formula & symmetry & case & functional & remark & work function φ [eV] \\
\hline
WSnS$_{3}$Se(110) slab & Imm2, orthorhombic & 10.2 Å film & r2SCAN+SOC & - & 5.57 \\
LaPdNiSb2 & P4/nmm & (100) surface, 9.1 Å film & DFT (LDA) & - & 4.29 \\
VPt7 & I4/mmm & (100) surface, 3.9 Å film & DFT-r2SCAN & - & 5.61 \\
V$_{6}$Ga$_{2}$C & - & (101)-oriented film, about 9 Å thick (on the ordered crystal's own axes), with W for the outermost V & DFT-PBEsol & - & 4.37 \\
La$_{3}$Pt$_{3}$P$_{2}$ & - & (001)-oriented film, about 8 Å thick (on the ordered crystal's own axes) & DFT-PBEsol & - & 3.88 \\
In$_{3}$Te(110) slab & P4/mmm, tetragonal & 8.3 Å film & r2SCAN+SOC & - & 4.29 \\
Hf$_{2}$VS$_{4}$Te$_{2}$ & C2/m, monoclinic & atomically thin sheet, 2 layers & HISS & doubtful: this k-mesh is coarse for a metal & 6.17 \\
HfTiV2O8 & - & (100) film, about 10 Å thick (on the ordered crystal's own axes) & DFT-PBEsol & - & 5.95 \\
Ru$_{3}$Ga$_{2}$Al(010) slab & Cmmm, orthorhombic & 12.7 Å film & TM & - & 4.72 \\
Co$_{5}$Se$_{8}$(001) slab & F-43m, cubic & 14.5 Å film & DFT-r2SCAN & - & 5.14 \\
Y$_{2}$Ni$_{2}$Sn(010) slab & Immm, orthorhombic & 5.6 Å film & DFT (LDA) & - & 4.02 \\
Hf2IrSi2 & - & (100) film, about 8 Å thick (on the ordered crystal's own axes), with Ni for the outermost Ir & DFT-r2SCAN & - & 4.10 \\
Ti$_{3}$Ir(010) slab & Immm, orthorhombic & 8.8 Å film & DFT-PBEsol & - & 4.42 \\
MoPt$_{2}$Si$_{2}$Ge & - & (010)-oriented film, about 9 Å thick (on the ordered crystal's own axes), with V for the outermost Si & optB88-vdW & - & 3.91 \\
ZrPdSi(10-10) slab & P-62m, hexagonal & 11.4 Å film & DFT-HSE06 & - & 3.16 \\
Ta$_{2}$W$_{2}$C$_{3}$Si(010) slab & C2/m, monoclinic & 6.1 Å film & DFT-HSE06 & - & 4.64 \\
ZrMnGe(010) slab & Pnma, orthorhombic & 3.7 Å film & PBEsol+SOC & - & 4.06 \\
Y$_{3}$Rh$_{2}$Au$_{3}$ & - & (10-10)-oriented film, about 12 Å thick (on the ordered crystal's own axes), with Ru for the outermost Rh & DFT-PBEsol & - & 3.57 \\
Sc$_{6}$ZnBi$_{2}$(10-10) slab & P-62m, hexagonal & 13.5 Å film & r2SCAN+D3(BJ)-ATM+SOC & - & 3.38 \\
HfZrN & P3m1 & (11-20) surface, 14.5 Å film & DFT-PBEsol & - & 3.12 \\
CoCu$_{3}$Sn$_{6}$(001) slab & P2$_{1}$/c, monoclinic & 18.2 Å film & r2SCAN+rVV10 & - & 4.39 \\
Zr$_{3}$RuO(110) slab & Cmcm, orthorhombic & 6.3 Å film & DFT-PBEsol & - & 3.13 \\
Sc3Ir2Co & P-3m1 & (10-10) surface, 3.9 Å film & DFT-HSE06 & doubtful & 2.46 \\
YHfN$_{2}$(11-20) slab & R-3m, rhombohedral & 9.8 Å film & r2SCAN+SOC & - & 2.84 \\
YAgAl & P-6m2 & (11-20) surface, 11.4 Å film & DFT-PBEsol & doubtful: the cells may differ in a second way, such as a distortion that only some of them made, so their differences needn't come from the stated change & 3.89 \\
EuPd3 & - & (111) film, about 7 Å thick, with La for the outermost Eu & DFT-HSE06 & - & 3.49 \\
IrCo$_{3}$Ni(11-20) slab & R3m, rhombohedral & 3.8 Å film & BEEF-vdW & - & 4.73 \\
MgHfZrAg & P4mm & (110) surface, 11.1 Å film & DFT-HSE06 & - & 3.74 \\
TiNiAg & I4mm & (110) surface, 6.7 Å film & DFT-r2SCAN & - & 4.45 \\
CaZrP & P4/nmm & (100) surface, 6.2 Å film & DFT (LDA) & - & 3.59 \\
BaVF$_{6}$(11-20) slab & R-3m, rhombohedral & 11.1 Å film & DFT-PBEsol & - & 5.48 \\
Sc6Ru5Sn & Immm & (001) surface, 13.5 Å film & DFT-HSE06 & - & 3.89 \\